Calculated properties

formula & space group & system & functional & result \\
\hline
ScZn3AlO6 & R3m & neutral O vacancy (site 6 of 6), 33-atom cell, from the pure elements & DFT-r2SCAN & formation energy E_f 5.91 eV \\
monoclinic K2NaBP2 & C2/m & Ba on the K site (6-fold site), 1 in every 12 substituted & DFT-PBEsol & total spin magnetic moment of the cell 1 μ_B; maximum local spin moment 0.074 μ_B \\